Task: estimate the PBEsol at r2SCAN's lattice result for Cl on O's site next to a vacancy of Zr in monoclinic ZrO2 (P21/c) (charge -1, at a 3-fold site of O, C1 symmetry).
Answer: Cl–O bond length at the defect 1.668 Å